First-principles data

According to r2SCAN+rVV10, La3SbAs2 (Immm) has a n(La 5d) per atom summed over filled states of 1.9, a n(La 4f) per atom summed over filled states of 0.2, a lanthanum 4f band centre (filled states only, Fermi level at zero) of -1.18 eV, a n(Sb 5s) per atom summed over filled states of 1.5, an antimony 5s band centre (filled states only, Fermi level at zero) of -8.35 eV and a n(Sb 5p) per atom summed over filled states of 3.8.